First-principles data

[DFT (r2SCAN)] AlN (space group P63mc), cleavage through a sheet of Be on Al sites in the (10-10) plane, wurtzite structure, 1.62 Be per nm² or 1 per 4 primitive cells of the plane, neutral cell, cut between atomic planes 1.79 Å apart, with Al and N outermost on both sides, with Be in the crystal before cleaving: Bader charge of Be = 1.70 e, shortest Be-N distance = 1.722 Å, magnetic moment of Be = 0.00 μB, expansion normal to the sheet = -0.02 Å